Simulation summary

Calculations on a Zn atom (bonded to 5 O; to 4 O without the defect; 3.91 Å from the defect) at an O vacancy (charge 0; the missing O was bonded to 2 In and 1 Zn; nearest metals In at 1.7 Å, Zn at 1.7 Å, In at 1.8 Å, Zn at 3.4 Å and Zn at 3.5 Å) in a-InZnO (In:Zn = 1:1) with HSE06 on r²SCAN geometries (remark: such values missed their lab check; a learned potential made the glass) yield a ⁶⁷Zn quadrupolar coupling constant C_Q of -35.3 MHz. Calculations on a Zn atom (bonded to 5 O; to 4 O without the defect; 2.77 Å from the defect) at interstitial H (charge +1; as a hydroxyl; nearest metals Ga at 2.4 Å, In at 2.6 Å, Zn at 2.8 Å, Ga at 3.2 Å and Zn at 3.3 Å) in low-density a-InGaZnO$_{4}$ (ρ = 4.75 g/cm³) with HSE06 on r²SCAN geometries (remark: such values missed their lab check; a learned potential made the glass) yield a ⁶⁷Zn quadrupolar coupling constant C_Q of 43.5 MHz. With LAK on r²SCAN geometries, we obtain for a Zn atom (bonded to 4 O; 3.12 Å from the defect) at an O vacancy (charge +2; the missing O was bonded to 1 In and 3 Zn; nearest metals Zn at 1.7 Å, In at 2.0 Å, Zn at 2.6 Å, Zn at 3.1 Å and Zn at 3.2 Å) in amorphous In-Zn oxide (In:Zn = 1:3) (remark: such values missed their lab check; a learned potential made the glass) a ⁶⁷Zn quadrupolar coupling constant C_Q of -17.9 MHz. Calculations on a Zn atom (bonded to 4 O; 2.93 Å from the defect) at interstitial H (charge -1; as H on metal; nearest metals In at 1.8 Å, In at 1.9 Å, Zn at 2.9 Å, In at 3.0 Å and Zn at 3.4 Å) in a-InZnO (In:Zn = 2:1) with LAK on r²SCAN geometries (remark: such values missed their lab check; a learned potential made the glass; usually not the lowest form at this charge) yield a ⁶⁷Zn quadrupolar coupling constant C_Q of -17.2 MHz. Calculations on a Zn atom (bonded to 4 O; to 5 O without the defect; 2.72 Å from the defect) at an O vacancy (charge +2; the missing O was bonded to 1 In, 1 Ga and 2 Zn; nearest metals Zn at 2.1 Å, In at 2.5 Å, Ga at 2.6 Å, Zn at 2.7 Å and Zn at 3.5 Å) in a-InGaZnO (In:Ga:Zn = 4:2:3) with HSE06 on r²SCAN geometries (remark: such values missed their lab check; a learned potential made the glass; includes a lasting rearrangement of the glass) yield a ⁶⁷Zn quadrupolar coupling constant C_Q of 32.3 MHz. With HSE06 on r²SCAN geometries, we obtain for a Zn atom (bonded to 4 O at 1.90 to 2.05 Å) in amorphous In-Ga-Zn oxide (In:Ga:Zn = 2:2:1) (defect-free, quenched sample 8) (remark: such values missed their lab check; a learned potential made the glass) a ⁶⁷Zn quadrupolar coupling constant C_Q of 25.0 MHz. With HSE06 on r²SCAN geometries, we obtain for a Zn atom (bonded to 3 O and 1 H; to 3 O without the defect; 2.11 Å from the defect) at an O vacancy holding two H (charge 0; as two H on metals; the missing O was bonded to 4 Zn; nearest metals Zn at 1.7 Å, Zn at 1.8 Å, Zn at 2.8 Å, Zn at 2.9 Å and Zn at 3.7 Å) in amorphous Ga-Zn oxide (Ga:Zn = 1:5) (remark: such values missed their lab check; a learned potential made the glass) a ⁶⁷Zn quadrupolar coupling constant C_Q of 45.8 MHz. With r2SCAN, we obtain for a Zn atom (bonded to 5 O; 3.40 Å from the defect) at interstitial H (charge +1; as a hydroxyl; nearest metals Zn at 2.6 Å, Ga at 2.7 Å, Zn at 2.8 Å, Zn at 2.8 Å and In at 2.9 Å) in a-InGaZnO (In:Ga:Zn = 5:1:6) (remark: such values missed their lab check; a learned potential made the glass) a ⁶⁷Zn quadrupolar coupling constant C_Q of 9.1 MHz and a η (EFG) of 0.86. Calculations on a Zn atom (bonded to 4 O; 1.61 Å from the defect) at an O vacancy (charge +2; the missing O was bonded to 2 Ga and 2 Zn; nearest metals Zn at 1.6 Å, Zn at 2.1 Å, Ga at 2.4 Å, Ga at 2.9 Å and Zn at 3.1 Å) in a-GaZnO (Ga:Zn = 1:2) with r2SCAN (remark: such values missed their lab check; a learned potential made the glass; includes a lasting rearrangement of the glass) yield a ⁶⁷Zn quadrupolar coupling constant C_Q of -14.4 MHz and a η (EFG) of 0.75. Calculations on a Zn atom (bonded to 4 O; 3.67 Å from the defect) at an O vacancy (charge +2; the missing O was bonded to 2 In and 2 Zn; nearest metals In at 2.0 Å, In at 2.2 Å, Zn at 2.7 Å, Zn at 3.2 Å and Zn at 3.7 Å) in a-InGaZnO (In:Ga:Zn = 1:3:2) with HSE06 on r²SCAN geometries (remark: such values missed their lab check; a learned potential made the glass) yield a ⁶⁷Zn quadrupolar coupling constant C_Q of 32.7 MHz. With r2SCAN, we obtain for a Zn atom (bonded to 3 O; to 4 O without the defect; 1.61 Å from the defect) at an O vacancy (charge 0; the missing O was bonded to 1 Ga and 2 Zn; nearest metals Ga at 1.5 Å, Zn at 1.6 Å, Zn at 2.0 Å, Zn at 3.5 Å and Zn at 3.6 Å) in a-InGaZnO (In:Ga:Zn = 1:1:2) (remark: such values missed their lab check; a learned potential made the glass) a ⁶⁷Zn quadrupolar coupling constant C_Q of 18.0 MHz and a η (EFG) of 0.16. Calculations on a Zn atom (bonded to 4 O; 2.12 Å from the defect) at an O vacancy (charge +2; the missing O was bonded to 1 Ga and 2 Zn; nearest metals Ga at 1.8 Å, Zn at 2.1 Å, Zn at 2.2 Å, Ga at 3.2 Å and Zn at 3.5 Å) in a-GaZnO (Ga:Zn = 1:1) with LAK on r²SCAN geometries (remark: such values missed their lab check; a learned potential made the glass; the sign means little, as η is near 1) yield a ⁶⁷Zn quadrupolar coupling constant C_Q of -19.4 MHz. Calculations on a Zn atom (bonded to 4 O; 2.77 Å from the defect) at an O vacancy holding one H (charge -1; as H on metal; the missing O was bonded to 2 In and 2 Zn; nearest metals Ga at 1.6 Å, In at 1.6 Å, Zn at 2.1 Å, Ga at 3.2 Å and Zn at 3.4 Å) in a-InGaZnO (In:Ga:Zn = 3:1:1) with r2SCAN (remark: such values missed their lab check; a learned potential made the glass; it may ionize in a larger cell; metals trap two of the electrons, and in HSE06 such forms are almost never as stable as charge +1) yield a ⁶⁷Zn quadrupolar coupling constant C_Q of 31.0 MHz and a η (EFG) of 0.87. With HSE06 on r²SCAN geometries, we obtain for a Zn atom (bonded to 4 O at 1.90 to 2.08 Å) (the higher in coupling of 2 such) in amorphous In-Ga-Zn oxide (In:Ga:Zn = 2:1:3) (defect-free, quenched sample 1) (remark: such values missed their lab check; a learned potential made the glass) a ⁶⁷Zn quadrupolar coupling constant C_Q of 21.8 MHz. With r2SCAN, we obtain for a Zn atom (bonded to 4 O at 1.92 to 2.05 Å) in a-InGaZnO (In:Ga:Zn = 3:1:2) (defect-free quenched configuration #3) (remark: such values missed their lab check; a learned potential made the glass) a ⁶⁷Zn quadrupolar coupling constant C_Q of 10.8 MHz and a η (EFG) of 0.57. With LAK on r²SCAN geometries, we obtain for a Zn atom (bonded to 5 O at 1.96 to 2.22 Å) in amorphous In-Ga-Zn oxide (In:Ga:Zn = 1:1:4) (defect-free, quenched sample 3) (remark: such values missed their lab check; a learned potential made the glass) a ⁶⁷Zn quadrupolar coupling constant C_Q of 16.9 MHz.